Simulation summary

| crystal | space group | functional | mean ε2 over 800–2500 nm (interband only, no Drude term) |
|---|---|---|---|
| Al<sub>3</sub>RuCa<sub>2</sub> | P6<sub>3</sub>/mmc | r2SCAN | 31 |